[r²SCAN+rVV10] isolated W adatom on Ta(110) with 0.25 ML of W substituted into the surface layer (remark: the added element's arrangement is assumed): nearest Ta neighbor distance in the transition-state geometry of the most favorable hop = 2.42 angstrom, transition-state height above the clean surface's topmost atom, for the lowest-barrier hop = 1.81 angstrom, q_Bader(TS), lowest-barrier hop = -0.49 e, absolute Hirshfeld spin moment of the adatom at the saddle point of the easiest hop = 0.42 Bohr magnetons